First-principles data

At the r2SCAN+rVV10 level, La2SbI2 [R-3m, No. 166] shows a calculated Eg of 0.00 eV. At the DD-r2SCANH level, KB2H7 [Pbca] shows a calculated Eg of 10.29 eV. At the PBE level, SrNiO3 [P6_3mc, No. 186] shows a calculated Eg of 1.18 eV. According to HSE06, KLuP2S6 [P-1, No. 2] has a calculated Eg of 3.49 eV. At the HSE06 level, B6O [R-3m, No. 166] shows a calculated Eg of 2.81 eV. According to r2SCAN+U, Li3CoFeO5 [P2_1, No. 4] has a calculated Eg of 1.86 eV. According to HSE06, RbAu2Br6Cl [P-1, No. 2] has a calculated Eg of 1.64 eV. At the r²SCAN level, MnRu [Pm-3m, No. 221] shows a calculated Eg of 0.00 eV.